Calculations on Y5Ge4Se14 (0 0 1) (space group C2/m) with r²SCAN yield an E_surf of 0.0 J/m2.
Calculations on anti-Ruddlesden-Popper Sr4P2O (1 0 3) with r²SCAN+rVV10 yield an E_surf of 0.9 J/m2.
With r²SCAN+rVV10, we obtain for defect-spinel Al2S3 (1 1 2) an E_surf of 0.6 J/m2.
Calculations on MgCd3Sb8Si2Br16 (0001) (space group P3m1) with r²SCAN+rVV10 yield an E_surf of 0.1 J/m2.
With r²SCAN, we obtain for Cs3Cu3Sb2O8 (01-12) (space group R-3m) an E_surf of 0.3 J/m2.
Calculations on Ta6Ni16Ge3Si4 (0 0 1) (space group I4/mmm) (without spin polarization) with r²SCAN yield an E_surf of 2.6 J/m2.
With r²SCAN, we obtain for wadeite-type Rb2TiSi3O9 (10-11) (remark: may be polar) an E_surf of 1.1 J/m2.
Calculations on CsW3S7 (1 1 -2) (space group C2) with r²SCAN+rVV10 (remark: may be polar) yield an E_surf of 0.8 J/m2.
With r²SCAN+U, we obtain for the (0001) surface of GaCrO3 (space group R32) an E_surf of 1.5 J/m2.
Calculations on ScSF (1 0 2) (space group P4_2/mmc) with r²SCAN yield an E_surf of 0.8 J/m2.
With PBEsol, we obtain for AgHf8C4Br8 (0001) (space group P-3m1) an E_surf of 0.1 J/m2.
With r²SCAN+rVV10, we obtain for Ba4As2Te (1 1 1) (space group Cc) (remark: may be polar) an E_surf of 0.7 J/m2.
Calculations on the (101) surface of Na2PtCuAl4Ge2 (space group P4mm) with r²SCAN yield an E_surf of 1.0 J/m2.
With r²SCAN, we obtain for the (100) surface of LiMg2Pd (space group Fm-3m) an E_surf of 1.0 J/m2.
With r²SCAN+U+rVV10, we obtain for the (001) surface of K2La2Ti3O10 (space group I4/mmm) an E_surf of 0.3 J/m2.
Calculations on V5B12 (1 1 4) (space group C2/m) with r²SCAN yield an E_surf of 2.4 J/m2.